Simulation summary

free-standing (001) slab of monoclinic (P21/c) Hf$_{0.5}$Zr$_{0.5}$O$_{2}$ with 6 cation layers, Hf and Zr in alternate planes, 2×1 cell, bare, doped with 1 Ti for Hf per 53 Å² cell, dopants in the second cation layer at the face with the lower vacuum level before doping by one-shot HSE06 on r2SCAN+rVV10 orbitals and geometries (remark: not checked against measurements) -> solution energy (taking up rutile TiO2 and giving off monoclinic HfO2) 0.175 eV per Ti